{"formula": "monoclinic Ba₂SiP₂", "sg": "P2₁/c, monoclinic", "case": "(011) surface plane, top layer Ba, then BaP", "xc": "r2SCAN+rVV10", "Δz of surface Ba (positive away from the slab center) [Å]": -0.10}
{"formula": "cubic K₃SbSe₃", "sg": "P2₁3, cubic", "case": "(110) surface plane, top layer K, then Se and 2 Se", "xc": "r2SCAN+rVV10", "Δz of surface K (positive away from the slab center) [Å]": 1.12}
{"formula": "cubic Zr₃N₄", "case": "(110) surface plane, top layer a half layer of Zr, then ZrN", "xc": "r²SCAN", "Δz of surface Zr (positive away from the slab center) [Å]": -0.19}
{"formula": "orthorhombic LaGe", "sg": "Cmcm, orthorhombic", "case": "(100) surface plane, top layer LaGe, then LaGe", "xc": "r²SCAN", "Δz of surface Ge (positive away from the slab center) [Å]": -0.07}
{"formula": "rhombohedral Ba₂Cu₂IrO₆", "sg": "R3̄m, rhombohedral", "case": "(101̄1) surface plane, top layer Cu, then BaO₃", "xc": "r²SCAN", "Δz of surface Cu (positive away from the slab center) [Å]": -0.60}
{"formula": "wurtzite InAs", "case": "(112̄0) surface plane, top layer InAs, then InAs", "xc": "r2SCAN+rVV10", "Δz of surface In (positive away from the slab center) [Å]": -0.49, "Δz of surface As (positive away from the slab center) [Å]": 0.24}
{"formula": "monoclinic SrPd₂Bi₂", "sg": "P2₁/m, monoclinic", "case": "(010) surface plane, top layer SrPd₂Bi₂, then SrPd₂Bi₂", "xc": "r2SCAN+rVV10", "Δz of surface Sr (positive away from the slab center) [Å]": -0.23, "Δz of surface Bi (positive away from the slab center) [Å]": 0.30}
{"formula": "Ta2As", "sg": "Pnnm", "case": "(100) surface, ending in half a plane of As over TaAs, Ta, Ta, Ta2As, Ta, Ta, Ta2As, Ta, Ta, TaAs and 2 As", "xc": "r²SCAN", "Δz of surface As (positive away from the slab center) [Å]": 0.07}
{"formula": "tetragonal ordered Ta₀.₂₅Nb₀.₇₅Ru", "sg": "P4/mmm, tetragonal", "case": "(001) surface plane, top layer a half layer of Nb, then Ru", "xc": "r²SCAN", "Δz of surface Nb (positive away from the slab center) [Å]": -0.43}
{"formula": "HfTe", "sg": "P-6m2", "case": "(0001) surface, ending in half a plane of Te over Hf", "xc": "r²SCAN", "Δz of surface Te (positive away from the slab center) [Å]": -0.05}
{"formula": "monoclinic Ca₂Ni₃O₈", "sg": "C2/m, monoclinic", "case": "(110) surface plane, top layer O, then O and Ca", "xc": "r2SCAN+U", "Δz of surface O (positive away from the slab center) [Å]": -0.22}
{"formula": "LuAlO3", "sg": "Imma", "case": "(130) surface, ending in half a plane of LuO over O", "xc": "r²SCAN", "Δz of surface Lu (positive away from the slab center) [Å]": -0.40, "Δz of surface O (positive away from the slab center) [Å]": -0.11}
{"formula": "DyPd2Si2", "sg": "I4/mmm", "case": "(001) surface, ending in half a plane of Dy over Si", "xc": "r²SCAN", "Δz of surface Dy (positive away from the slab center) [Å]": -0.35}
{"formula": "alpha-Y₂TiO₅", "case": "(001) surface plane, top layer O, then Y", "xc": "r²SCAN", "Δz of surface O (positive away from the slab center) [Å]": -0.08}
{"formula": "rhombohedral ordered Cd₀.₈Zn₀.₂S", "sg": "R3m, rhombohedral", "case": "(112̄0) surface plane, top layer Cd₄ZnS₅, then Cd₄ZnS₅", "xc": "r²SCAN", "Δz of surface Zn (positive away from the slab center) [Å]": -0.71}
{"formula": "LaPd2Si2", "sg": "I4/mmm", "case": "(103) surface, ending in Pd over Si", "xc": "r²SCAN", "Δz of surface Pd (positive away from the slab center) [Å]": -0.32}
{"formula": "NaCl-type HfC", "case": "(111) surface plane, top layer a half layer of Hf, then C", "xc": "r²SCAN", "Δz of surface Hf (positive away from the slab center) [Å]": -0.26}
{"formula": "InS", "sg": "I4/mmm", "case": "(211) surface, ending in S over In", "xc": "r²SCAN", "Δz of surface S (positive away from the slab center) [Å]": 0.15}
{"formula": "orthorhombic WCo₃", "sg": "Pmmn, orthorhombic", "case": "(100) surface plane, top layer WCo₃, then WCo₃", "xc": "r²SCAN", "Δz of surface W (positive away from the slab center) [Å]": -0.15, "Δz of surface Co (positive away from the slab center) [Å]": 0.01}
{"formula": "tetragonal ZnBeTe₂", "sg": "I4̄2d, tetragonal", "case": "(101) surface plane, top layer a half layer of Te, then Zn", "xc": "r2SCAN+rVV10", "Δz of surface Te (positive away from the slab center) [Å]": 0.13}
{"formula": "pyrochlore iridate Y₂Ir₂O₇", "case": "(100) surface plane, top layer a half layer of Y₂Ir₂, then O", "xc": "r²SCAN", "Δz of surface Y (positive away from the slab center) [Å]": -0.39, "Δz of surface Ir (positive away from the slab center) [Å]": -0.69}
{"formula": "monoclinic LiNb₁₃O₃₃", "sg": "C2/m, monoclinic", "case": "(100) surface plane, top layer a half layer of O, then Nb, O, a half layer of O, NbO, O, a half layer of O and NbO₂", "xc": "r²SCAN", "Δz of surface O (positive away from the slab center) [Å]": 0.16}
{"formula": "TiTaO4", "sg": "I41md", "case": "(100) surface, ending in O over TiTaO2", "xc": "r2SCAN+U", "Δz of surface O (positive away from the slab center) [Å]": -0.03}
{"formula": "monoclinic Sr₂ZnTeO₆", "sg": "C2/m, monoclinic", "case": "(001) surface plane, top layer a half layer of Zn, then O", "xc": "r²SCAN", "Δz of surface Zn (positive away from the slab center) [Å]": -0.68}